Calculated properties

When an extra Au atom in amorphous Ni50Zr50 (relaxed from the largest voids, mean over sites) is calculated with RPBE on r2SCAN geometries (remark: not checked against measurements; a learned potential made the glass; other atoms move most in some hops), the solution energy at the transition state of the lowest-barrier hop (bulk Au reference) is 0.56 eV.

We ran r2SCAN with half a core hole on an O atom (neighbours Zn at 2.00 Å (which has 4 O), Ga at 2.01 Å (5 O), In at 2.06 Å (6 O), In at 2.26 Å (5 O)) in amorphous InGaZnO4 (cooled at 270 K/ps) (defect-free, quenched sample 3, rearranged to a lower form, 1 eV broadening, energy scale calibrated to ZnO's measured peak) (remark: not checked against measurements; a learned potential made the glass) and found that its X-ray absorption cross-section σ at O K-edge peak 1 of 4 is 0.87 Mb, its O K-edge absorption cross section at the 2nd of 4 peaks is 0.74 Mb, its σ$_{abs}$ at the 3rd of 4 O K-edge peaks is 1.37 Mb and its O K-edge absorption cross section at the 4th of 4 peaks is 0.47 Mb.

When ZrO$_2$ (polar orthorhombic, No. 29) doped with V on 12.5% of cation sites and N on 6.25% of anion sites (zero stress, single Zr$_{28}$V$_4$O$_{60}$N$_4$ SQS, single domain, axis 1 ∥ long axis, axis 3 ∥ P (fluorite reference)) is calculated with DFT (LDA) (remark: not checked against measurements; a more distorted form of the stress-free polar phase is lower), the elastic stiffness constant C$_{11}$ is 265 GPa, the elastic stiffness constant C$_{22}$ is 347 GPa, the elastic stiffness constant C$_{33}$ is 360 GPa, the elastic stiffness constant C$_{23}$ is 127 GPa, the elastic stiffness constant C$_{13}$ is 95 GPa and the elastic stiffness constant C$_{12}$ is 101 GPa.

When (1-ethyl-1,4-cyclohexadiene)(ethylbenzene)ruthenium adsorbed on AlN(0001), with NH2 on three in four of the top Al atoms and NH3 on the rest (1.00 nm² cell) is calculated with optB88-vdW//r2SCAN+rVV10 (remark: not checked against measurements; crowded by its periodic images; the polar slab has an unscreened field), the adsorption energy for molecular (undissociated) adsorption, negative if favourable is -1.17 eV.

When HfCl4 adsorbed on a full inhibitor layer of hexanethiol (bound by HexSH + OH* → C6H13S* + H2O; 4.2 per nm²), less one molecule per cell, on a-HfO$_2$ with an OH site density of 6.7 sites/nm² (simulation cell cross-section 1.19 nm²) is calculated with transition-state theory on optB88-vdW//r2SCAN+rVV10 (remark: not checked against measurements; one patch of a glass that a learned potential made; with estimated vibrations), the Arrhenius parameter E$_a$ of molecular desorption at 250 °C is 1.73 eV, the log10(k$_{des}$/s⁻¹) for molecular desorption at 150 °C is -2.9, the log10(k$_{des}$/s⁻¹) for molecular desorption at 250 °C is 1.1 and the log10(k$_{des}$/s⁻¹) for molecular desorption at 350 °C is 3.7.

When an O atom (in C6H20HfN3O3Sn; bonded to H and Sn; accepting an H bond from O) of the adsorbed product of the step Sn-O-H* + Hf(NMe2)4 → Sn-O-Hf(NMe2)3* + HNMe2 (earlier: SnCl4 binds at O-H and loses Cl as HCl, then H2O replaces the grafted group's Cl with OH, releasing HCl (three times)) on (101) face of alpha-cristobalite SiO$_2$ carrying 4.9 hydroxyls per square nanometre as single silanols (0.61 nm⁻² coverage) is calculated with r2SCAN on r2SCAN+rVV10 geometries (remark: the product may have lower forms), the net Bader charge of the oxygen atom in the ground state is -1.27 e, the Bader charge on core-ionised O, counting the hole's positive charge is -0.78 e and the Bader electrons gained by the adsorbate upon core-hole creation (overestimates the charge transfer) is 0.15.

We ran transition-state theory with Eckart tunneling on ωB97M-V//ωB97X-D3(BJ) on the gas-phase reaction MoO2Br2 + cyclo[OSiH2OSiH2] → MoO2(OSiH2OSiH2Br)Br (second reactant: a molecular model of a siloxane ring of two Si; surface modeled: silica) (remark: not checked against measurements; overstated, as the saddle lies below the reactants) and found that its common logarithm of the limiting high-pressure reaction probability per collision at 100 °C is -5.0, its common logarithm of the limiting high-pressure reaction probability per collision at 200 °C is -5.1, its common logarithm of the limiting high-pressure reaction probability per collision at 300 °C is -5.1 and its common logarithm of the limiting high-pressure reaction probability per collision at 400 °C is -5.2.

We ran transition-state theory on PBE0-D3(BJ) on the gas-phase reaction HfEtCl3 → HfHCl3 + C2H4 (remark: not checked against measurements; the saddle lies below the separated products) and found that its log10 of the high-pressure-limit unimolecular rate constant k∞ in s⁻¹ at 200 °C is -2.5, its log10 of the high-pressure-limit unimolecular rate constant k∞ in s⁻¹ at 300 °C is 0.2 and its log10 of the high-pressure-limit unimolecular rate constant k∞ in s⁻¹ at 400 °C is 2.0.

When the process WF$_3$Cl$_2$(g) + e⁻ → WF$_3$Cl(g) + Cl⁺(g) + 2e⁻ is calculated with r2SCAN-D4//ωB97X-D3(BJ) (remark: not checked against measurements; a ground state's spin is unsure), the minimum energy thermochemically required for the reaction at 0 K is 16.63 eV.

We ran B2GP-PLYP-D3(BJ)//ωB97X-D3(BJ) on the MoOF$_3$ + F⁻ channel of DEA to gaseous MoOF$_4$ (remark: not checked against measurements) and found that its minimum energy thermochemically required for the reaction at 0 K is 1.10 eV.

We ran HSE06-D3(BJ)//r2SCAN+rVV10 on the reaction PH2(tBu) → PH(tBu)* + H* (opening one of the surface's Si-Si bonds; PH2(tBu) = (tert-butyl)phosphine) on H–Si(110) (every top-layer Si singly H-terminated) (simulation cell cross-section 1.25 nm²) (remark: r2SCAN+rVV10 missed its lab check on barriers) and found that its energy barrier with respect to the adsorbed state is 1.49 eV and its transition-state energy relative to the separated reactants is 1.10 eV.

We ran PBE0-D3(BJ)/SMD//B3LYP-D4 with 12 explicit outer waters on the solution-phase equilibrium [WO$_2$(OH)(H$_2$O)$_3$]⁺ ⇄ [WO$_2$(OH)$_2$(H$_2$O)$_2$] + H⁺ (solvent: water) (remark: the same calculation in ωB97M-V/SMD missed its lab check; the method's mean absolute error on like measurements is 2.2 log units) and found that its pKa (25 °C) is 1.1.

When a surface Ni atom (bonded to 4 Si, and to N of the adsorbate; level with the adsorbate-free surface's top heavy atom) beside adsorbed atomic N on NiSi(010) (clean surface, Pnma indexing, b = shortest axis) (0.89 nm⁻² coverage) is calculated with r2SCAN ΔSCF on r2SCAN+rVV10 geometries (remark: its lab check passed, but had no case like this; the thin slab distorts; the surface is metastable, as it has a lower form; its calibration, in a metal, may not carry over), the BE(Ni 2p3/2) relative to the Fermi edge with single-line experimental calibration is 852.72 eV.

When the homogeneous gas-phase silylation step Nb(CH$_3$)$_3$Cl$_2$ + Si$_2$H$_6$ → Nb(SiH$_3$)(CH$_3$)$_3$Cl + SiH$_3$Cl is calculated with transition-state theory with Eckart tunneling on ωB97M-V//ωB97X-D3(BJ) (remark: not checked against measurements), the log10(k$_∞$/cm³ molecule⁻¹ s⁻¹) at 100 °C is -39.4, the log10(k$_∞$/cm³ molecule⁻¹ s⁻¹) at 200 °C is -34.4, the log10(k$_∞$/cm³ molecule⁻¹ s⁻¹) at 300 °C is -31.0 and the log10(k$_∞$/cm³ molecule⁻¹ s⁻¹) at 400 °C is -28.6.

When CaBe2Ge2-type YIr$_2$Si$_2$ (after r2SCAN structural relaxation) is calculated with DFT (r2SCAN), the areal ballistic conductance for transport normal to the (001) plane is 0.235 ×10¹⁵ S/m², the areal ballistic conductance for transport normal to the (100) plane is 0.565 ×10¹⁵ S/m², the areal ballistic conductance for transport normal to the (110) plane is 0.560 ×10¹⁵ S/m², the areal ballistic conductance for transport normal to the (101) plane is 0.538 ×10¹⁵ S/m² and the areal ballistic conductance for transport normal to the (111) plane is 0.543 ×10¹⁵ S/m².

When a hafnium monovacancy paired with hydrogen at an interstitial site (V$_{\mathrm{Hf}}$–H$_{\mathrm{i}}$) in zircon-type HfSiO$_4$ (C1 geometry, q = -1) is calculated with PBEsol at r2SCAN's lattice (remark: further local modes may be missing), the H-O bond distance at the defect site is 0.996 Å, the d(H···O) from the defect H to the closest acceptor it faces is 2.051 Å and the O–O bond length at the defect is 1.476 Å.

When an O vacancy with added S near the interface of amorphous SiO2 on amorphous InGaZnO4 (model 2) (1.3 Å into the amorphous InGaZnO4 from interface 2) is calculated with HISS (remark: one site in one model; a metastable level in HSE06; the glass itself may hold the carrier; includes a wider rearrangement of the stack; an unsure charge correction; its depth differs with its charge; the same calculation in HSE06 missed its lab check), the (+4/+3) charge transition level above the VBM of amorphous InGaZnO$_4$ is 3.21 eV.

When rhombohedral CdMo$_6$S$_8$ [R-3, No. 148] (after r2SCAN structural relaxation) is calculated with LAK, the areal ballistic conductance for transport normal to the (0001) plane is 0.241 ×10¹⁵ S/m², the areal ballistic conductance for transport normal to the (10-10) plane is 0.225 ×10¹⁵ S/m², the areal ballistic conductance for transport normal to the (11-20) plane is 0.223 ×10¹⁵ S/m² and the areal ballistic conductance for transport normal to the (10-11) plane is 0.245 ×10¹⁵ S/m².

We ran CCSD(T)//PBE0-D3(BJ) on the gas-phase reaction Mn(MeCp)(CO)3 → Mn(MeCp)(CO)2 + CO (remark: a ground state's spin is unsure) and found that its reaction enthalpy for bond cleavage at 298 K is 228.8 kJ mol⁻¹.

We ran LDA on r2SCAN geometries on shear displacement of 1/2[1-10] across the (111) slip plane in cubic CdTe [F-43m, No. 216] (on the shuffle plane, electron density n$_e$ = 2×10²⁰ /cm³ (free carriers)) (remark: not checked against measurements) and found that its unstable stacking fault energy γ$_{usf}$ with relaxation only normal to the slip plane is 467 mJ/m².

We ran harmonic transition-state theory on r2SCAN+rVV10//rev-vdW-DF2 on surface decomposition of HCN* to CH* + N* on the Si termination of TaSi$_2$(10-12) (remark: the same calculation in rev-vdW-DF2 missed its lab check on barriers; the surface itself rearranges) and found that its log10 of the site-normalized backward rate constant in s⁻¹ at unit coverages, 300 °C is -4.1.

When the initial uptake of (cyclopentadienyl)trimethoxohafnium with no inhibitor on bare Cu(111) versus β-Si3N4(0001) with 6.0 OH and 6.0 NH per nm² (precursor at 10 Pa) is calculated with transition-state theory on optB88-vdW//r2SCAN+rVV10 (no better than guessing on published processes) (remark: r2SCAN+rVV10 missed its lab check on sticking probabilities; first steps on ideal surfaces, not a film's selectivity; the limits are for a further step that takes 1 s or no time; the slab has a lower form; this approach missed its lab check on selectivity), the lower-bound estimate of the decadic logarithm of the uptake-rate ratio of Cu(111) to hydroxylated Si$_3$N$_4$ at 150 °C is -6.0, the lower-bound estimate of the decadic logarithm of the uptake-rate ratio of Cu(111) to hydroxylated Si$_3$N$_4$ at 250 °C is -8.6, the lower-bound estimate of the decadic logarithm of the uptake-rate ratio of Cu(111) to hydroxylated Si$_3$N$_4$ at 350 °C is -9.9, the upper bound on log₁₀(r_Cu(111)/r_Si$_3$N$_4$) for hydroxylated Si$_3$N$_4$ at 150 °C is -4.4, the upper bound on log₁₀(r_Cu(111)/r_Si$_3$N$_4$) for hydroxylated Si$_3$N$_4$ at 250 °C is -5.0 and the upper bound on log₁₀(r_Cu(111)/r_Si$_3$N$_4$) for hydroxylated Si$_3$N$_4$ at 350 °C is -4.9.

When the first TS of Ti-O cleavage (TiO$_2$ cluster model Ti(OH)$_2$F-OTi(OH)$_3$, etchant HF with H$_3$O⁺, aqueous) (3 further explicit waters, etchant at 1 mol/L, its parts already together, a path on which the metal first binds the new group; at this point: Ti-F forms and 2 H transfers) is calculated with B3LYP-D4/C-PCM (remark: the vibrations don't confirm a saddle), the Ti-O bond distance (bond to the leaving group) is 1.812 Å, the modulus of the imaginary frequency ω$_i$ is 20 cm⁻¹, the incipient Ti–F bond length is 3.384 Å and the attack angle relative to the bond to the leaving group is 70 deg.

When gaseous AsHF (name: fluorohydridoarsenic) is calculated with ωB97M-V without VV10//ωB97X-D3(BJ), the molecular dipole moment is 1.91 D.